Simulation summary

We ran r²SCAN+rVV10 with HSE06 band edges on ZrSSe on WSi2N4 (remark: this method failed a lab check: barrier for holes) and found that its valence band offset ΔE<sub>v</sub> (positive if lower in ZrSSe) is 0.651 eV.
When a MoO<sub>3</sub>/ZrNCl heterobilayer is calculated with r²SCAN+rVV10 with HSE06 band edges (remark: unreliable, as it has next to no gap; this method failed a lab check: barrier for holes), the valence band offset ΔE<sub>v</sub> (positive if lower in MoO<sub>3</sub>) is 2.22 eV.
When a SnSe<sub>2</sub>/HgI<sub>2</sub> heterobilayer is calculated with r²SCAN+rVV10 with HSE06 band edges (remark: this method failed a lab check: barrier for holes), the valence band offset ΔE<sub>v</sub> (positive if lower in SnSe<sub>2</sub>) is 0.0313 eV.
When InSe on PbI2 is calculated with r²SCAN+rVV10 with HSE06 band edges (remark: this method failed a lab check: barrier for holes), the valence band offset ΔE<sub>v</sub> (positive if lower in InSe) is -0.346 eV.